Computed values

With RPBE//rev-vdW-DF2, we obtain for the reaction CHCCHCHCC* → CCHCHCC* + CH* on Ru(10-11) (remark: not checked against measurements) a ΔE of reaction with adsorbates at infinite separation of -0.65 eV.